Simulation summary

At the PBEsol level, a Co<sub>Ni</sub> center in Cr<sub>2</sub>NiB<sub>2</sub> in Immm, orthorhombic (1/7 substitution) shows a near-Fermi-level density of states (DOS, window half-width ≈ 0.4 eV) of 0.648 states/eV per atom.

According to HSE12s, a Te<sub>i</sub>[0] center in ordered PtSe<sub>1.8</sub>Te<sub>0.2</sub> in P3m1, trigonal (45-atom supercell) has a near-Fermi-level density of states (DOS, window half-width ≈ 0.4 eV) of 0.176 states/eV per atom.

According to r²SCAN+SOC, a B<sub>i</sub>[0] center in Hf<sub>5</sub>TiN<sub>6</sub> in R32, rhombohedral (48-atom supercell) has a near-Fermi-level density of states (DOS, window half-width ≈ 0.4 eV) of 0.270 states/eV per atom.

According to PBEsol, a Se<sub>P</sub> center in SrYPt<sub>2</sub>P<sub>2</sub> in P-3m1, trigonal (1/8 substitution) has a near-Fermi-level density of states (DOS, window half-width ≈ 0.4 eV) of 0.303 states/eV per atom.

At the HSE06 level, a Sr<sub>i</sub>[0] center in Sr<sub>2</sub>Pd<sub>4</sub>SnSb<sub>3</sub> in P-4m2, tetragonal (30-atom supercell) shows a near-Fermi-level density of states (DOS, window half-width ≈ 0.4 eV) of 0.361 states/eV per atom.

According to r²SCAN+SOC, Ta7NbN4 in P3m1 has a near-Fermi-level density of states (DOS, window half-width ≈ 0.4 eV) of 0.416 states/eV per atom.

According to HSE06, La<sub>3</sub>PbC in Pm-3m, cubic has a near-Fermi-level density of states (DOS, window half-width ≈ 0.4 eV) of 0.432 states/eV per atom.

At the SOGGA level, Hf2NbVN4 in Cm shows a near-Fermi-level density of states (DOS, window half-width ≈ 0.4 eV) of 0.296 states/eV per atom.

At the HSE06 level, a Sc<sub>Ru</sub>[0] center in Sc<sub>2</sub>Ru<sub>3</sub>Co in R-3m, rhombohedral (24-atom supercell) shows a near-Fermi-level density of states (DOS, window half-width ≈ 0.4 eV) of 0.483 states/eV per atom, a spin polarization near E<sub>F</sub> of -11.40 %, a net magnetic moment of the simulation cell (spin only) of 3.438 μB and a maximum site-projected spin moment of 1.868 μB.

According to rMS-RPBEl, ScPt<sub>7</sub> in Fm-3m, cubic has a near-Fermi-level density of states (DOS, window half-width ≈ 0.4 eV) of 0.943 states/eV per atom.

According to optB88-vdW, TaS2 in R-3m has a near-Fermi-level density of states (DOS, window half-width ≈ 0.4 eV) of 0.480 states/eV per atom.

According to AM05, a Hf<sub>Zr</sub> center in ZrIr<sub>3</sub>B<sub>4</sub> in P6<sub>3</sub>/m, hexagonal (x_Hf = 25%) has a near-Fermi-level density of states (DOS, window half-width ≈ 0.4 eV) of 0.269 states/eV per atom.

According to HSEsol, a neutral Ag-on-Au antisite in Au2Ag7InSn2 in Amm2 (36-atom cell) has a near-Fermi-level density of states (DOS, window half-width ≈ 0.4 eV) of 0.273 states/eV per atom.

At the r²SCAN+SOC level, a Vac<sub>Te</sub>[0] center (site 2 of 2) in Y<sub>6</sub>Sb<sub>2</sub>AsTe<sub>3</sub> in P-1, triclinic (36-atom supercell) shows a near-Fermi-level density of states (DOS, window half-width ≈ 0.4 eV) of 0.385 states/eV per atom.

At the mBEEF level, an Al<sub>B</sub> center in CuAl2-type iron hemiboride (1/8 substitution) shows a near-Fermi-level density of states (DOS, window half-width ≈ 0.4 eV) of 0.480 states/eV per atom, a spin polarization near E<sub>F</sub> of -46.74 % and a maximum site-projected spin moment of 2.527 μB.

According to r2SCAN, a Vac<sub>Co</sub>[0] center (next to 6 Co and 6 Pd) in Co<sub>2</sub>Pd in P-62m, hexagonal (36-atom supercell) has a near-Fermi-level density of states (DOS, window half-width ≈ 0.4 eV) of 0.833 states/eV per atom, a spin polarization near E<sub>F</sub> of -67.91 %, a net magnetic moment of the simulation cell (spin only) of 47.13 μB and a maximum site-projected spin moment of 2.077 μB.

At the r2SCAN level, HfCoSi in P4/nmm, tetragonal shows a near-Fermi-level density of states (DOS, window half-width ≈ 0.4 eV) of 0.569 states/eV per atom.

At the HSE12s level, Sr2Au3Ga4Bi in P-4m2 shows a near-Fermi-level density of states (DOS, window half-width ≈ 0.4 eV) of 0.330 states/eV per atom.

At the BEEF-vdW level, IrRhZnAl in P-43m, cubic shows a near-Fermi-level density of states (DOS, window half-width ≈ 0.4 eV) of 0.332 states/eV per atom.

According to PBEsol, a Vac<sub>Al</sub>[0] center (12-fold site) in NbCoAl<sub>5</sub> in P4/mmm, tetragonal (28-atom supercell) has a near-Fermi-level density of states (DOS, window half-width ≈ 0.4 eV) of 0.435 states/eV per atom.

According to HSE06, a neutral Au vacancy (site 1 of 4) in Au4In3Sb3 in P3m1 (30-atom cell) has a near-Fermi-level density of states (DOS, window half-width ≈ 0.4 eV) of 0.318 states/eV per atom.

According to optB88-vdW, a Vac<sub>Mo</sub>[0] center (site 1 of 3) in TaMo<sub>3</sub>S<sub>7</sub>Te in P3m1, trigonal (36-atom supercell) has a near-Fermi-level density of states (DOS, window half-width ≈ 0.4 eV) of 0.347 states/eV per atom.

According to PBEsol, SrY<sub>4</sub>Se<sub>5</sub> in R-3m, rhombohedral has a near-Fermi-level density of states (DOS, window half-width ≈ 0.4 eV) of 0.406 states/eV per atom, an arithmetic mean of the Voigt and Reuss shear moduli of 33.80 GPa, an E<sub>VRH</sub> of 88.29 GPa, a c<sub>11</sub> of 118.9 GPa, a c<sub>12</sub> of 47.20 GPa and a c<sub>13</sub> of 61.22 GPa.

At the r2SCAN level, Ti<sub>3</sub>PdPt<sub>2</sub>In<sub>3</sub> in P-6, hexagonal shows a near-Fermi-level density of states (DOS, window half-width ≈ 0.4 eV) of 0.454 states/eV per atom, a spin polarization near E<sub>F</sub> of 25.56 %, an arithmetic mean of the Voigt and Reuss shear moduli of 54.99 GPa, an E<sub>VRH</sub> of 146.0 GPa, a maximum site-projected spin moment of 0.543 μB and a Voigt-Reuss-Hill Poisson ratio ν<sub>VRH</sub> of 0.328.

According to HISS, a neutral Sc vacancy (site 3 of 3) in Sc3HfSn2C2 in P3m1 (32-atom cell) has a near-Fermi-level density of states (DOS, window half-width ≈ 0.4 eV) of 0.266 states/eV per atom.

According to SCAN+rVV10, a C<sub>B</sub> center in LaOs<sub>2</sub>B<sub>2</sub> in Fddd, orthorhombic (1/12 substitution) has a near-Fermi-level density of states (DOS, window half-width ≈ 0.4 eV) of 0.365 states/eV per atom.

According to WC, MnWPtNi in Pmmm has a near-Fermi-level density of states (DOS, window half-width ≈ 0.4 eV) of 0.817 states/eV per atom, a spin polarization near E<sub>F</sub> of -19.51 % and a maximum site-projected spin moment of 1.561 μB.

According to r²SCAN+rVV10+SOC, Ta<sub>3</sub>W<sub>3</sub>S<sub>6</sub>SbTe<sub>5</sub> in Cm, monoclinic (widely separated impurity pair) has a near-Fermi-level density of states (DOS, window half-width ≈ 0.4 eV) of 0.447 states/eV per atom.

At the HSE06 level, a neutral Ga vacancy (4-fold site) in Ca2Pd4Ga3Sn in P-4m2 (30-atom cell) shows a near-Fermi-level density of states (DOS, window half-width ≈ 0.4 eV) of 0.401 states/eV per atom.

According to HSEsol, Ba substituting for La (6-fold site) in La3Al4Si6 in P-3m1 (1 in 12) has a near-Fermi-level density of states (DOS, window half-width ≈ 0.4 eV) of 0.271 states/eV per atom.

According to r2SCAN, a Vac<sub>Si</sub>[0] center (site 3 of 5) in Sn<sub>3</sub>Si<sub>5</sub>CGe<sub>7</sub> in Cm, monoclinic (48-atom supercell) has a near-Fermi-level density of states (DOS, window half-width ≈ 0.4 eV) of 0.155 states/eV per atom.

At the r2SCAN level, a Nb<sub>V</sub> center in A15 V<sub>3</sub>Pd (1/24 substitution) shows a near-Fermi-level density of states (DOS, window half-width ≈ 0.4 eV) of 1.263 states/eV per atom.